optB86b-vdW run on Pt2Te3 (Immm), NSP calculation finished: density = 10.28 g/cm³, states at Fermi level = 0.599 per eV per atom